formula	space group	case	theory	result
GeSi3	P-3m1	-	SCAN	volume 21 Å³/atom
ordered Cd₀.₅Zn₀.₅S₀.₅Se₀.₅	P3m1, no. 156	(11-20) plane strained biaxially by +1.5%	Stillinger-Weber (force field)	energy relative to the unstrained cell 4.177 meV/atom; mean in-plane stress, positive in tension 1.880 GPa